Computed values

[DLPNO-CCSD(T)/CBS//B3LYP-D4 plus ωB97M-V/SMD solvation] oxidation of the Ge–H bond in the SiGe cluster model GeH(SiH3)F–H by H2O2 in aqueous solution, 3 further explicit waters, etchant at 1 mol/L, multistep oxidation (remark: this method missed its lab check): G_rel of the reactant complex (RC) at 25 °C, with the infinitely separated reactants set to zero = 31.4 kJ mol⁻¹, Gibbs free energy of the intermediate (adduct) relative to the separated reactants at 25 °C = 84.6 kJ mol⁻¹, G_rel of TS2 (H–O formation, Ge–H and O–O scission, 25 °C, zero at isolated reactants) = 148.2 kJ mol⁻¹, Gibbs energy ΔG of the post-reactive complex relative to the reactants at infinite separation (25 °C) = -366.4 kJ mol⁻¹
[ωB97M-V/C-PCM//B3LYP-D4] aqueous cleavage of the Ga-O bond of [Ga(OH)3-OSi(OH)3]⁻ (a cluster model of a silicate of Ga) by acid hydrolysis with H3O⁺, 3 further explicit waters, etchant at 1 mol/L, hydrolysis (remark: this method missed its lab check; includes the metal's uptake of water; the metal may hold too few waters; forms with a further bridge, which can be much lower, were left out): G_rel of the reactant complex (RC) at 25 °C, with the infinitely separated reactants set to zero = -38.6 kJ mol⁻¹, Gibbs energy of the activated complex for gallium–oxygen bond rupture minus that of the isolated reactants at 25 °C = -8.2 kJ mol⁻¹, Gibbs energy ΔG of the post-reactive complex relative to the reactants at infinite separation (25 °C) = -20.5 kJ mol⁻¹
[PBE0-D3(BJ)/SMD//B3LYP-D4] H2SO4-mediated Si–N bond cleavage in the Si(OH)3-NHSiH3 cluster model of SiN_x in water, 3 further explicit waters, etchant at 1 mol/L, its parts already together, associative path (remark: this method missed its lab check): G_rel of the reactant complex (RC) at 25 °C, with the infinitely separated reactants set to zero = -0.1 kJ mol⁻¹, activation free energy from the separated reactants to the first transition state (Si–O bond formation) at 25 °C = 28.8 kJ mol⁻¹, Gibbs free energy of the intermediate (adduct) relative to the separated reactants at 25 °C = 1.3 kJ mol⁻¹, Gibbs free energy change ΔG on going from the separated reactants to the second TS (Si–N scission) at 25 °C = 22.1 kJ mol⁻¹, Gibbs energy ΔG of the post-reactive complex relative to the reactants at infinite separation (25 °C) = -42.6 kJ mol⁻¹
[ωB97M-V/C-PCM//B3LYP-D4] Si–H bond breaking by F⁻ attack on Si(GeH3)2F-H in water (cluster model for SiGe), 3 further explicit waters, etchant at 1 mol/L, associative path (remark: this method missed its lab check): G_rel of the reactant complex (RC) at 25 °C, with the infinitely separated reactants set to zero = 25.3 kJ mol⁻¹, Gibbs free energy of the intermediate (adduct) relative to the separated reactants at 25 °C = -4.4 kJ mol⁻¹, Gibbs free energy of TS2 (Si–H bond cleavage with H transfer) relative to the separated reactants at 25 °C = 93.9 kJ mol⁻¹, Gibbs energy ΔG of the post-reactive complex relative to the reactants at infinite separation (25 °C) = -88.8 kJ mol⁻¹
[r²SCAN-D4/SMD//B3LYP-D4] HF-mediated Si–N bond cleavage in the Si(NHSiH3)(NH2)2-NHSiH3 cluster model of SiN_x in water, 3 further explicit waters, etchant at 1 mol/L, associative path (remark: this method missed its lab check): G_rel of the reactant complex (RC) at 25 °C, with the infinitely separated reactants set to zero = -2.3 kJ mol⁻¹, activation free energy from the separated reactants to the first transition state (Si–F bond formation) at 25 °C = 11.5 kJ mol⁻¹, Gibbs energy change from the separated reactants to the first intermediate (adduct) at 25 °C = -50.0 kJ mol⁻¹, Gibbs energy ΔG of the 2nd intermediate (addition complex) relative to the infinitely separated reactants at 25 °C = 9.1 kJ mol⁻¹, relative Gibbs energy of intermediate 3 (adduct, 25 °C, separated reactants = 0) = -11.3 kJ mol⁻¹, Gibbs energy ΔG of the post-reactive complex relative to the reactants at infinite separation (25 °C) = -78.9 kJ mol⁻¹
[r²SCAN-D4/SMD//B3LYP-D4] Al–O bond cleavage in Al(OH)2(H2O)-OAl(OH)2(H2O) (a cluster model of Al2O3) by H2SO4 in aqueous solution, 3 further explicit waters, etchant at 1 mol/L, its parts already together, a path on which the metal first binds the new group (remark: this method missed its lab check; includes the metal's uptake of water; the metal may hold too few waters; forms with a further bridge, which can be much lower, were left out): G_rel of the reactant complex (RC) at 25 °C, with the infinitely separated reactants set to zero = -41.3 kJ mol⁻¹, free energy at 25 °C of the intermediate with the bond unbroken and a new non-aqua ligand on the metal centre, relative to the isolated reactants = -102.3 kJ mol⁻¹, Gibbs free energy of TS2 (Al–O bond cleavage with 2 H transfers) relative to the separated reactants at 25 °C = -43.5 kJ mol⁻¹, Gibbs energy ΔG of the post-reactive complex relative to the reactants at infinite separation (25 °C) = -61.7 kJ mol⁻¹
[ωB97M-V/C-PCM//B3LYP-D4] aqueous cleavage of the Si-O bond of SiF3-OB(OH)3⁻ (a cluster model of borosilicate glass) by water, 3 further explicit waters, in pure water, associative path (remark: this method missed its lab check): G_rel of the reactant complex (RC) at 25 °C, with the infinitely separated reactants set to zero = 5.4 kJ mol⁻¹, activation free energy from the separated reactants to the first transition state (Si–O bond formation) at 25 °C = 19.9 kJ mol⁻¹, Gibbs energy change from the separated reactants to the first intermediate (adduct) at 25 °C = 13.5 kJ mol⁻¹, Gibbs energy ΔG of the 2nd intermediate (addition complex) relative to the infinitely separated reactants at 25 °C = -6.3 kJ mol⁻¹, relative Gibbs energy of the third transition state (hydrogen transfer, 25 °C, separated reactants = 0) = 17.6 kJ mol⁻¹, relative Gibbs energy of intermediate 3 (adduct, 25 °C, separated reactants = 0) = -2.1 kJ mol⁻¹
[ωB97M-V/C-PCM//B3LYP-D4] aqueous cleavage of the Si-Ge bond of Si(OSiH3)3-GeH3 (a cluster model of SiGe under its native oxide) by HF, 3 further explicit waters, etchant at 1 mol/L, associative path (remark: this method missed its lab check): G_rel of the reactant complex (RC) at 25 °C, with the infinitely separated reactants set to zero = 45.4 kJ mol⁻¹, Gibbs free energy of the first transition state (Si-F bond formation and H transfer) relative to the separated reactants at 25 °C = 71.1 kJ mol⁻¹, Gibbs energy change from the separated reactants to the first intermediate (adduct) at 25 °C = 61.2 kJ mol⁻¹, Gibbs free energy change ΔG on going from the separated reactants to the second TS (Si–Ge scission) at 25 °C = 92.6 kJ mol⁻¹, Gibbs energy ΔG of the post-reactive complex relative to the reactants at infinite separation (25 °C) = -80.5 kJ mol⁻¹
[PBE0-D3(BJ)/SMD//B3LYP-D4] Si–N bond cleavage in the silicon nitride cluster model Si(NHSiH3)2F-NHSiH3 by HF with H3PO4 in aqueous solution, 3 further explicit waters, etchant at 1 mol/L, its parts already together, associative path (remark: this method missed its lab check): G_rel of the reactant complex (RC) at 25 °C, with the infinitely separated reactants set to zero = 11.9 kJ mol⁻¹, Gibbs free energy of the first transition state (Si-F bond formation and H transfer) relative to the separated reactants at 25 °C = 42.1 kJ mol⁻¹, Gibbs energy change from the separated reactants to the first intermediate (adduct) at 25 °C = -9.0 kJ mol⁻¹, Gibbs free energy of TS2 (2 H transfers) relative to the separated reactants at 25 °C = 4.7 kJ mol⁻¹, Gibbs energy ΔG of the 2nd intermediate (addition complex) relative to the infinitely separated reactants at 25 °C = -0.3 kJ mol⁻¹, Gibbs free energy of TS3 (Si-O bond formation) relative to the separated reactants at 25 °C = 17.6 kJ mol⁻¹
[r²SCAN-D4/SMD//B3LYP-D4] aqueous cleavage of the Zn-O bond of Zn(OH)(H2O)2-OSn(OH)3 (a cluster model of an oxide of In, Ga, Zn or Sn, such as IGZO or ITO) by F⁻, 3 further explicit waters, etchant at 1 mol/L, a path on which the metal first binds the new group (remark: this method missed its lab check; includes the metal's uptake of water; the metal may hold too few waters; forms with a further bridge, which can be much lower, were left out): G_rel of the reactant complex (RC) at 25 °C, with the infinitely separated reactants set to zero = -74.5 kJ mol⁻¹, activation free energy from the separated reactants to the first transition state (Zn–F bond formation) at 25 °C = -52.1 kJ mol⁻¹, free energy at 25 °C of the intermediate with the bond unbroken and a new non-aqua ligand on the metal centre, relative to the isolated reactants = -106.9 kJ mol⁻¹, Gibbs free energy change ΔG on going from the separated reactants to the second TS (Zn–O scission) at 25 °C = -71.4 kJ mol⁻¹, Gibbs energy ΔG of the post-reactive complex relative to the reactants at infinite separation (25 °C) = -89.6 kJ mol⁻¹
[LC-ωPBE-D3(BJ)/SMD//B3LYP-D4] the aqueous cleavage of the Si-O bond of Si(OH)3-OSi(OH)3 (a cluster model of SiO2) by water (helped by NH4⁺), 3 further explicit waters, etchant at 1 mol/L, associative path (remark: this method missed its lab check): G_rel of the reactant complex (RC) at 25 °C, with the infinitely separated reactants set to zero = 9.2 kJ mol⁻¹, Gibbs energy change from the separated reactants to the first intermediate (adduct) at 25 °C = 63.1 kJ mol⁻¹, Gibbs energy ΔG of the 2nd intermediate (addition complex) relative to the infinitely separated reactants at 25 °C = 80.4 kJ mol⁻¹, relative Gibbs energy of the third transition state (hydrogen transfer, 25 °C, separated reactants = 0) = 82.1 kJ mol⁻¹, relative Gibbs energy of intermediate 3 (adduct, 25 °C, separated reactants = 0) = 77.6 kJ mol⁻¹, Gibbs free energy change at 25 °C on going from the separated reactants to transition state 4 (breaking of the Si-O bond) = 79.1 kJ mol⁻¹
[r²SCAN-D4/SMD//B3LYP-D4] cleavage of the Ge–H bond in the germanium cluster model GeH(GeH3)(OH)–H by HF in aqueous solution, 3 further explicit waters, etchant at 1 mol/L, direct path with no adduct (remark: this method missed its lab check): G_rel of the reactant complex (RC) at 25 °C, with the infinitely separated reactants set to zero = 15.5 kJ mol⁻¹, relative Gibbs free energy of the TS for Ge–F formation, Ge–H cleavage and 4 H transfers at 25 °C (separated reactants = 0) = 103.3 kJ mol⁻¹, Gibbs energy ΔG of the post-reactive complex relative to the reactants at infinite separation (25 °C) = -14.9 kJ mol⁻¹
[ωB97M-V/SMD//B3LYP-D4] the aqueous cleavage of the Si-H bond of Si(SiH3)3-H (a cluster model of silicon) by OH⁻ with N(CH3)4⁺, 3 further explicit waters, etchant at 1 mol/L, its parts already together, associative path (remark: this method missed its lab check): G_rel of the reactant complex (RC) at 25 °C, with the infinitely separated reactants set to zero = 25.2 kJ mol⁻¹, activation free energy from the separated reactants to the first transition state (Si–O bond formation) at 25 °C = 48.5 kJ mol⁻¹, Gibbs energy change from the separated reactants to the first intermediate (adduct) at 25 °C = 26.9 kJ mol⁻¹, G(INT2) − G(separated reactants) at 25 °C (bond broken, new group on the center) = 70.8 kJ mol⁻¹, free energy at 25 °C of the third activated complex (2 hydrogen transfers) with the separated reactants taken as zero = 74.9 kJ mol⁻¹, Gibbs energy ΔG of the post-reactive complex relative to the reactants at infinite separation (25 °C) = -58.2 kJ mol⁻¹
[LC-ωPBE-D3(BJ)/SMD//B3LYP-D4] oxidative attack of HO2⁻ on the Si–Si bond of the Si(SiH3)2(OH)–SiH3 cluster model of Si in water, no further explicit waters, etchant at 1 mol/L, multistep oxidation (remark: this method missed its lab check; with so few waters the separated reactants lie too high, so the etchant seems too reactive): G_rel of the reactant complex (RC) at 25 °C, with the infinitely separated reactants set to zero = -27.6 kJ mol⁻¹, Gibbs free energy of the first transition state (Si-O bond formation and H transfer) relative to the separated reactants at 25 °C = 17.2 kJ mol⁻¹, Gibbs free energy of the intermediate (adduct) relative to the separated reactants at 25 °C = -16.1 kJ mol⁻¹, TS2 free energy relative to the sum of the isolated reactants (Si-O forms as Si-Si and O-O break with H transfer, T = 25 °C) = 0.0 kJ mol⁻¹, Gibbs energy ΔG of the post-reactive complex relative to the reactants at infinite separation (25 °C) = -533.8 kJ mol⁻¹
[ωB97M-V/SMD//B3LYP-D4] Si–O bond cleavage in Si(OH)3-OSiH3 (a cluster model of SiO2) by H2F3⁻ in aqueous solution, 3 further explicit waters, etchant at 1 mol/L, associative path (remark: this method missed its lab check): G_rel of the reactant complex (RC) at 25 °C, with the infinitely separated reactants set to zero = 11.3 kJ mol⁻¹, Gibbs free energy of the first transition state (Si-F bond formation and H transfer) relative to the separated reactants at 25 °C = 45.7 kJ mol⁻¹, Gibbs energy change from the separated reactants to the first intermediate (adduct) at 25 °C = 23.3 kJ mol⁻¹, ΔG(separated reactants → TS2) at 25 °C (H transfer) = 33.2 kJ mol⁻¹, Gibbs energy ΔG of the 2nd intermediate (addition complex) relative to the infinitely separated reactants at 25 °C = 28.8 kJ mol⁻¹, relative Gibbs energy of the third transition state (hydrogen transfer, 25 °C, separated reactants = 0) = 38.1 kJ mol⁻¹
[LC-ωPBE-D3(BJ)/SMD//B3LYP-D4] OH⁻ attack on the germanium model cluster GeH(GeH3)2-H in water with cleavage of the Ge–H bond, 2 further explicit waters, etchant at 1 mol/L, associative path (remark: this method missed its lab check): G_rel of the reactant complex (RC) at 25 °C, with the infinitely separated reactants set to zero = 28.9 kJ mol⁻¹, activation free energy from the separated reactants to the first transition state (Ge–O bond formation) at 25 °C = 97.3 kJ mol⁻¹, Gibbs energy change from the separated reactants to the first intermediate (adduct) at 25 °C = 95.0 kJ mol⁻¹, G(INT2) − G(separated reactants) at 25 °C (bond broken, new group on the center) = 115.9 kJ mol⁻¹, relative Gibbs energy of the third transition state (hydrogen transfer, 25 °C, separated reactants = 0) = 116.2 kJ mol⁻¹, Gibbs energy ΔG of the post-reactive complex relative to the reactants at infinite separation (25 °C) = 23.3 kJ mol⁻¹